formula & case & method & remark & minimum O–Zr bond length [Å] & longest O–Zr bond length [Å] & d(O–Zr_ads) [Å] \\
\hline
hydroxylated monoclinic ZrO2(-111), with 4.5 bridging OH per nm² & surface O atom (bonded to 3 Zr, and to Zr of the adsorbate; 0.8 Å below the adsorbate-free surface's top heavy atom) beside intact adsorbed Zr(NMe2)4, coverage 0.75 per nm² & r²SCAN+rVV10 & a bond of the surface opens & 2.20 & 2.30 & 2.24 \\